We ran DFT-PBEsol on Na2YBiTe4 [P2/m, No. 10] (+1% biaxial strain parallel to (100)) and found that its strain energy E_s is 0.945 meV per atom and its half-trace of the in-plane stress tensor (compression negative) is 0.475 GPa.